| Compound | Symmetry | Case | Method | Remark | Isotropic ¹¹B hyperfine coupling a [MHz] | Axial ¹¹B hyperfine coupling b (A∥ = a + 2b) [MHz] | Quadrupole coupling eQVzz/h of ¹¹B [MHz] | Net spin on the atom (in its Voronoi cell) [electrons] |
|---|---|---|---|---|---|---|---|---|
| BN | F-43m | carbon–silicon defect pair (C_N–Si_B), charge +1, spin 1/2, about C3v symmetry, nucleus: B with 3 N at 1.56 to 1.58 Å and 1 C at 1.57 Å, 1.57 Å from the atom with the most spin, mean of 3 alike | DD-PBE0 on HSE06 geometries | probably depends on the cell's size | -11.9 | 2.02 | -1.00 | 0.008 |
| 4H-SiC | - | boron–magnesium defect pair (B_C–Mg_Si), 4H polytype, charge -2, spin 1/2, on the quasi-cubic site of C and the quasi-cubic site of Si, about C3v symmetry, nucleus: B with 3 Si at 1.89 to 1.90 Å and 1 Mg at 2.21 Å, part of the defect and with the most spin | PBEsol on HSE06 geometries | - | 30.6 | 29.3 | 2.31 | 0.467 |